Calculated properties

* PdSeS (Pca21): rev-vdW-DF2 longest distance from S to its first shell of neighbours 2.359 Å
* TlTi5S8 (C2/m), biaxially strained by +1.2% in the (001) plane: r2SCAN longest distance from S to its first shell of neighbours 2.536 Å, strain normal to the (001) plane -1.159 %
* VTa2NbS8 (Pmmm), biaxially strained by -3% in the (001) plane: PBEsol longest distance from S to its first shell of neighbours 2.461 Å, strain normal to the (001) plane 0.897 %
* anhydrite (CaSO4) (Cmcm), -1.5% biaxial strain in the (010) plane: PBEsol longest distance from S to its first shell of neighbours 1.482 Å, strain normal to the (010) plane 0.799 %
* MgCd2ZnS4 (Pmmm): PBE longest distance from S to its first shell of neighbours 2.714 Å
* Na2KS3 (Amm2), +1.5% [100] uniaxial strain: PBE longest distance from S to its first shell of neighbours 2.153 Å, mean transverse strain -0.322 %
* La4O3S3 (P2/m), under 4.5 GPa: PBEsol longest distance from S to its first shell of neighbours 2.967 Å, change in volume -5.418 %
* TiMoS5 (Pmn21), under 1 GPa: PBEsol (remark: doubtful: the cell's symmetry or starting geometry may have kept it from a lower structure) longest distance from S to its first shell of neighbours 2.465 Å, change in volume -2.825 %
* CdAlS2Cl (P2/m), under 1.5 GPa: r2SCAN longest distance from S to its first shell of neighbours 2.513 Å, change in volume -3.154 %
* demicheleite-(Cl) (bismuth sulfochloride), +3% [010] uniaxial strain: PBE+D3(BJ) longest distance from S to its first shell of neighbours 2.734 Å, mean transverse strain -1.154 %
* PbHg4S5 (Imm2): PBE longest distance from S to its first shell of neighbours 2.896 Å
* Cd2MnS3 (Imm2): PBEsol longest distance from S to its first shell of neighbours 2.521 Å
* TiSnS2Se2 (Cm), -3.6% [100] uniaxial strain: PBE longest distance from S to its first shell of neighbours 2.675 Å, mean transverse strain 1.064 %
* ordered TaS0.75Se1.25 (Pm), biaxially strained by +1% in the (001) plane: PBE+D3(BJ) longest distance from S to its first shell of neighbours 2.491 Å, strain normal to the (001) plane -0.329 %
* TaMo2ReS8 (Pmm2), biaxially strained by -1.5% in the (010) plane: r2SCAN+D3(BJ) longest distance from S to its first shell of neighbours 2.435 Å, strain normal to the (010) plane 0.606 %
* CdZnNb2S7 (C2), +1.5% biaxial strain in the (001) plane: PBEsol longest distance from S to its first shell of neighbours 2.607 Å, strain normal to the (001) plane -1.530 %
* lanarkite (Pb2SO5), biaxially strained by +1% in the (001) plane: r2SCAN longest distance from S to its first shell of neighbours 1.487 Å, strain normal to the (001) plane -0.775 %
* SnPtS2Se2 (Pm), -1.2% [010] uniaxial strain: PBE+D3(BJ) longest distance from S to its first shell of neighbours 2.599 Å, mean transverse strain 0.521 %
* Pb6SeS5 (C2/m), biaxially strained by +1.5% in the (010) plane: PBE longest distance from S to its first shell of neighbours 3.083 Å, strain normal to the (010) plane -1.087 %
* ordered W0.5Mo0.5SSe (Cm), -0.8% [010] uniaxial strain: PBE+D3(BJ) longest distance from S to its first shell of neighbours 2.408 Å, mean transverse strain 0.169 %
* Sb4S3Se3 (Pm), -0.5% uniaxial strain along [010]: r2SCAN+D3(BJ) longest distance from S to its first shell of neighbours 2.693 Å
* Mo3ReS8 (Pmm2), biaxially strained by -1% in the (010) plane: PBE+D3(BJ) longest distance from S to its first shell of neighbours 2.433 Å, strain normal to the (010) plane 0.455 %
* ZrSn3S8 (C2/m), +0.5% [010] uniaxial strain: PBE+D3(BJ) longest distance from S to its first shell of neighbours 2.624 Å, mean transverse strain -0.132 %
* ordered Hf0.75Zr0.25S2 (C2/m), biaxially strained by +3% in the (100) plane: PBE+D3(BJ) longest distance from S to its first shell of neighbours 2.580 Å, strain normal to the (100) plane -1.285 %
* alpha-germanium monosulfide, biaxially strained by +3% in the (100) plane: rev-vdW-DF2 longest distance from S to its first shell of neighbours 2.482 Å, strain normal to the (100) plane -1.521 %
* MnFeP2S6 (C2), +2.25% [010] uniaxial strain: rev-vdW-DF2 longest distance from S to its first shell of neighbours 2.061 Å, mean transverse strain -0.456 %
* NbSnS4 (C2/m), biaxially strained by +2.4% in the (100) plane: PBE+D3(BJ) longest distance from S to its first shell of neighbours 2.672 Å, strain normal to the (100) plane -2.087 %
* ordered MoS0.5Se1.5 (Imm2), biaxially strained by -1% in the (010) plane: r2SCAN+D3(BJ) longest distance from S to its first shell of neighbours 2.409 Å
* MoSnS4 (Cmmm), under 1 GPa: r2SCAN longest distance from S to its first shell of neighbours 2.892 Å, change in volume -1.071 %
* Hf2ZrTiS8 (P2/m), -1% biaxial strain in the (001) plane: PBE+D3(BJ) longest distance from S to its first shell of neighbours 2.537 Å, strain normal to the (001) plane 0.365 %
* NbW2MoS8 (Pmm2), biaxially strained by +1% in the (010) plane: PBE+D3(BJ) longest distance from S to its first shell of neighbours 2.460 Å, strain normal to the (010) plane -0.251 %
* ordered Cd0.25Zn0.75S0.5Te0.5 (Cmm2), +1% [001] uniaxial strain: r2SCAN longest distance from S to its first shell of neighbours 2.570 Å, mean transverse strain -0.368 %